First-principles data

Formula  Space group  Case  Theory  Remark  Result
rhombohedral SnHg4Se2Te3  R-3m, No. 166  -  GGA-PBEsol  -  formation energy per atom -0.16 eV atom⁻¹
tetragonal BiTi2Nb2Sb  I4mm, No. 107  on the lattice of Hf2Ti2BiSb  DFT-LDA  -  DOS within ~0.2 eV of EF 0.929 states/eV per atom
W2ZrS5Te  P3m1  -  SCAN+rVV10  -  average volume per atom 20.4 Å3/atom
PtIr2Ge4  R-3m  -  HSE  -  theoretical E_gap 0.00 eV
N-Nb2O5  -  -2% biaxial strain in the (001) plane  HSE  -  out-of-plane strain ε⊥ for the (001) orientation 0.877 %
hexagonal TaGeSe2  P63/mmc, No. 194  -  HSE  -  average volume per atom 21.8 Å3/atom
CaLaRu4Ge4  P4/mmm  -  PBEsol+DMFT  -  largest lasting magnetic moment of any d shell in the paramagnetic regime 0.090 Bohr magnetons; instantaneous d-shell moment (maximum over sites) 1.452 Bohr magnetons; mass enhancement m*/m 1.112
tetragonal Sn3IrCe  I4mm, No. 107  on the lattice of CeIrGe3  HSE  -  theoretical E_gap 0.00 eV
monoclinic ZnCdMg2O4  Pm, No. 6  -0.8% uniaxial strain along [100]  r²SCAN  -  theoretical lowest direct bandgap 1.984 eV
Rh7Co  Fm-3m  -  HISS  not the ground state  K0 265 GPa
CoAg2  I4/mmm  -  MACE-MPA-0 (machine-learned potential)  -  average volume per atom 15.8 Å3/atom
monoclinic SrMgO4  C2/m, No. 12  at 12 GPa  r²SCAN  -  average volume per atom 10.9 Å3/atom